compound & symmetry & system & method & remark & result & experiment \\
\hline
AsCu3S3Se & Amm2, #38 & - & MACE-MPA-0 (machine-learned potential) & - & incompressibility 60 GPa & - \\
AgGaSe2 (silver gallium selenide) & P3m1, #156 & - & DFT-PBEsol & - & ΔE_f -0.29 eV per atom & AgGaSe2 (I-42d): formation enthalpy -239.4 kJ/mol (298 K, EMF) \\
Ag5AlPd3 & Imm2, #44 & +1.2% (010) biaxial strain & EAM (force field) & - & elastic strain energy 2.602 meV per atom; ⟨σ_∥⟩ (tension positive) 2.134 GPa & - \\
S (sulfur) & P-1, #2 & 1.5 GPa & PBEsol+D3 & doubtful & electron effective mass m* 0.98 mₑ & - \\
Ga8S3Se5 & P3m1, #156 & -1% (0001) biaxial strain & HSE06@PBE & - & calculated bandgap energy 2.06 eV & - \\
Ni2CoCuIn2 & P3m1 & +3% biaxial strain in the (0001) plane & DFT-r2SCAN & - & magnetization M 0.28 μB per atom & - \\
CdPb4S3Se2 & I4/mmm, #139 & +2.4% strain along [001], no Poisson relaxation & GW (G0W0@r2SCAN) & - & calculated minimum vertical band gap 1.145 eV & - \\
BaCsH3 & Pm-3m, #221 & - & DFT-PBEsol & - & calculated bandgap energy 1.89 eV & - \\
AlGa6La & P4/mmm, #123 & +1% strain applied along the [110] axis & DFT-PBEsol & - & σ (uniaxial, tension positive) -0.318 GPa & - \\
Co5Fe5NiPt & Imm2, #44 & -0.5% (001) biaxial strain & MACE-MPA-0 (machine-learned potential) & - & volume per atom 12.0 A^3/atom & - \\
Ba2NiPtS6 & Fm-3m, #225 & - & HSE12 & - & calculated bandgap energy 0.00 eV & - \\
LiZr4TiGe4 & P4/m & - & DFT-r2SCAN & - & C33 211.5 GPa; C44 111.1 GPa; Poisson's ratio (Hill) 0.215; polycrystalline longitudinal elastic wave velocity v_l 6.030 km s⁻¹; transverse elastic wave velocity in the polycrystal 3.634 km s⁻¹; θ_D from the mean sound velocity 453.0 K & - \\